Calculated properties

rhombohedral MgGaAlGe (space group R3m) by r²SCAN => principal component of the electric field gradient at the magnesium site -0.90 ×10²¹ V/m², EFG asymmetry (Mg) 0.00, modulus of the magnesium nuclear quadrupole coupling e²Qq/h 4.32 MHz, highest-frequency Mg NQR line 1.30 MHz, principal component of the electric field gradient at the gallium site -3.96 ×10²¹ V/m², EFG asymmetry (Ga) 0.00